Formula; Symmetry; Theory; Energy of formation [eV/atom]
MoSe₃ (molybdenum triselenide); #204; GAM; 0.1
Rb₂KInIBr₃; #6; DFT (PBEsol); -1.5
SiGeO₄; #18; DFT (r2SCAN); -2.3
BaLuO₂Cl; #99; BLYP; -3.3
Ca₅P₈; #12; PET-OMAD-S+D3(BJ) (machine-learned potential); -1.0
BaSrLaNbO₆; #8; MACE-MPA-0 (machine-learned potential); -3.1
RbKNaAs; #216; DFT (LDA); -0.4
A15 V₃Sb; -; AM05; -0.3
kesterite Li₂CuPS₄; -; DFT (LDA); -0.9
MgFePt₂; #123; rVV10; -0.5
RuAl₃; #136; DFT (PBEsol); -0.5
HfPd₂Cu; #139; r2SCAN+SOC; -0.6